Computed values

Within HSE06 on r2SCAN+rVV10 geometries, anatase TiO2 with 1 Ba for Ti and 2 F for O in 16 formula units (lowest arrangement found, stress-free) (remark: the same calculation in r2SCAN+rVV10 missed its lab check; the rutile cell is partly reconstructed; the rutile cell can't hold a distortion that may lower it; these methods wrongly put other TiO2 phases below rutile) is found to have an E − E_rutile of -209.2 meV per formula unit.
the gas-phase DEA pathway of AlH2(OH) with AlH2⁻ as the ionic fragment and OH as the neutral fragment was studied in B2GP-PLYP-D3(BJ)//ωB97X-D3(BJ) (remark: not checked against measurements), where its minimum energy thermochemically required for the reaction at 0 K equals 4.60 eV.
Within r2SCAN+rVV10, tetragonal Hf0.5Zr0.5O2 in P42/nmc with Al at 6.25% and Ga at 6.25% of the cation sites and O vacancies at 3.12% of the O sites for charge neutrality (stress-free, one quasi-random Hf14Zr14Al2Ga2O62 cell) (remark: not checked against measurements; the tetragonal cell is distorted, and is tetragonal only on average) is found to have a mean optical dielectric constant of 4.67.
HCO* ⟶ CH* + O* at the Si-terminated (011) facet of RhSi (MnP structure type, lattice constants b < a < c) was studied in RPBE//rev-vdW-DF2 (remark: not checked against measurements), where its energy change of the surface reaction, each species adsorbed on its own equals 0.70 eV.
Within r2SCAN + T-matrix and Boltzmann transport, H on C's site in C (space group Fd-3m) (neutral, 1 unpaired electron, H relaxed off the site, 1e20 defects/cm³) (remark: this method missed its lab check; leaves out scattering by the defect's spin or reorientation) is found to have a κ_ph at T = 200 K of 1370 W/mK, a κ_ph at T = 400 K of 547 W/mK and a κ_ph at T = 600 K of 441 W/mK.
Within HSE06 hybrid DFT, a B(Hf) center in monoclinic HfO2 (space group P2_1/c, monoclinic) (charge -1, B relaxed off the site, like an interstitial beside a vacancy) is found to have a distance r(B–O) to the 6th–7th closest O (counting the neighbours of B and those of its starting position) of 3.29 Å and a B–O stretching force constant for the 6th to 7th nearest O among the neighbors of B and of its initial site of -0.7 eV/Å².
Within r2SCAN on r2SCAN+rVV10 geometries, a surface O atom (bonded to Si, and to Si of the adsorbate; 0.4 Å below the adsorbate-free surface's top heavy atom) beside the adsorbed product of the step O-Si(SiCl3)Cl2* + H2O → O-Si(SiCl3)Cl(OH)* + HCl (earlier: Si2Cl6 binds at O-H and loses Cl as HCl; SiCl3 = trichlorosilyl) on amorphous SiO2 bearing 4.1 OH groups per square nanometer (coverage 0.69 per nm²) (remark: one small patch, and a learned potential made the glass; the surface is metastable, as it has a lower form; the product may have lower forms) is found to have a ground-state QTAIM charge of O of -1.62 e and a Bader charge of O with the core hole (hole charge included) of -0.91 e.
hexagonal AuScGe (space group P6_3mc, hexagonal) (r2SCAN structure) was studied in r2SCAN meta-GGA (remark: its Fermi surface is small, so slight doping could change this greatly), where its mean Fermi velocity v_F equals 4.28 ×10⁵ m/s.
Within ωB97M-V//ωB97X-D3(BJ), gaseous RuF2(OH) (name: difluoro(hydroxo)ruthenium) (remark: not checked against measurements) is found to have a vertical ionization potential of 10.41 eV, an adiabatic ionization energy of 9.80 eV and a vertical electron affinity of 2.17 eV.
a neutral Ca atom interacting with a neutral Mn atom in vacuum (lowest electronic state found, head-on collision, by centre-of-mass energy) was studied in scalar-relativistic Hartree-Fock (remark: not checked against measurements), where its closest-approach distance at 1 eV equals 2.783 Å, its closest-approach distance at 3 eV equals 2.274 Å, its closest-approach distance at 10 eV equals 1.680 Å, its closest-approach distance at 30 eV equals 1.260 Å, its closest-approach distance at 100 eV equals 0.931 Å and its closest-approach distance at 300 eV equals 0.699 Å.
gaseous CH4 (name: methane) was studied in ωB97M-V//ωB97X-D3(BJ), where its vertical ionization potential equals 14.16 eV and its adiabatic ionization energy equals 12.47 eV.
Within B2GP-PLYP-D3(BJ)//ωB97X-D3(BJ), neutral loss of CHF2 on electron ionization of gaseous C2HF5 (products: CF3⁺ + CHF2 + 2 e⁻) (parent molecule: pentafluoroethane) (remark: this method's mean absolute error is over its lab check's limit) is found to have a minimum energy thermochemically required for the reaction at 0 K of 13.01 eV.